Calculated properties

compound & symmetry & method & compression modulus [GPa] \\
\hline
LuYS3 & Pnma & r2SCAN+rVV10 & 77 \\
Rb2HfSI4 & P4/mmm & r2SCAN+rVV10 & 18 \\
Pb3Se2S & Pnma & r2SCAN+rVV10 & 56 \\
barium calcium titanium oxide (BaCaTi2O6) & Pmc2_1 & r²SCAN & 125 \\
holmium protactinium oxide (HoPaO4) & R-3m & r²SCAN & 207 \\
Ga3AsS3 & Cmc2_1 & r2SCAN+rVV10 & 50 \\
YB3O6 & P2_1/c & r²SCAN & 128 \\
Ag2CuSbSe4 & I-42m & r2SCAN+rVV10 & 57 \\